Calculated properties

Calculations on LaScTaNbO8 in No. 5 with MACE-MPA-0 (machine-learned potential) yield a bulk modulus of 138 GPa.
Calculations on MgPbSSe in No. 160 with PBE yield a bulk modulus of 57 GPa.
With PET-OMat-S+D3(BJ) (machine-learned potential), we obtain for CdI2-type hafnium diselenide a bulk modulus of 40 GPa.
With PBE, we obtain for In2CS in P3m1 a bulk modulus of 60 GPa.